Calculated properties

TiMn₂Ga₅ (space group I4/mmm, No. 139), (100) surface, film thickness 5.7 Å | PBEsol | mean distance to the nearest neighbour: 2.573 Å | distance between the film's outermost nuclei: 4.143 Å | shortest distance between two atoms: 2.489 Å
Gd2SCl4 (space group C2/c), (001) surface, 6.8 Å film | PBEsol | mean distance to the nearest neighbour: 2.612 Å | distance between the film's outermost nuclei: 6.042 Å | shortest distance between two atoms: 2.512 Å
BaIrAlO₆ (space group P312, No. 149), (112̄0) surface, film thickness 5.1 Å | r2SCAN | mean distance to the nearest neighbour: 1.894 Å | distance between the film's outermost nuclei: 6.519 Å | shortest distance between two atoms: 1.688 Å
Co₃Cu₂Al₈ (space group Cmmm, No. 65), (110) surface, film thickness 19.6 Å | r2SCAN | mean distance to the nearest neighbour: 2.410 Å | distance between the film's outermost nuclei: 17.97 Å | shortest distance between two atoms: 2.324 Å
Sr₂CuGe₂ (space group C2/m, No. 12), (010) surface, film thickness 8.7 Å | r2SCAN | mean distance to the nearest neighbour: 2.684 Å | distance between the film's outermost nuclei: 7.005 Å | shortest distance between two atoms: 2.368 Å
Zr4VN4 (space group I4/m), (101) surface, 7.6 Å film | r2SCAN | mean distance to the nearest neighbour: 2.092 Å | distance between the film's outermost nuclei: 6.668 Å | shortest distance between two atoms: 2.019 Å
rock-salt gallium(II) telluride, (001) surface, film thickness 8.7 Å | r2SCAN | mean distance to the nearest neighbour: 2.896 Å | distance between the film's outermost nuclei: 6.288 Å | shortest distance between two atoms: 2.852 Å
CdZnS₂ (space group Pna2₁, No. 33), (010) surface, film thickness 11.9 Å | HSE06 | mean distance to the nearest neighbour: 2.358 Å | distance between the film's outermost nuclei: 10.43 Å | shortest distance between two atoms: 2.253 Å
K₂Cd₃SnP₄ (space group Cm, No. 8), (010) surface, film thickness 4.3 Å | r2SCAN | mean distance to the nearest neighbour: 2.595 Å | distance between the film's outermost nuclei: 5.300 Å | shortest distance between two atoms: 2.398 Å
Cu2Ge3O8 (space group C2/m), (100) surface, 14.4 Å film | HSE06 (remark: not the ground state) | mean distance to the nearest neighbour: 1.874 Å | distance between the film's outermost nuclei: 12.50 Å | shortest distance between two atoms: 1.824 Å
anti-ThCr2Si2-type Gd₂BiO₂, (100) surface, film thickness 3.9 Å | PBEsol | mean distance to the nearest neighbour: 2.364 Å | distance between the film's outermost nuclei: 2.837 Å | shortest distance between two atoms: 2.137 Å
Nb2WMo4 (space group Fmm2), (100) surface, 4.7 Å film | r2SCAN | mean distance to the nearest neighbour: 2.525 Å | distance between the film's outermost nuclei: 3.109 Å | shortest distance between two atoms: 2.430 Å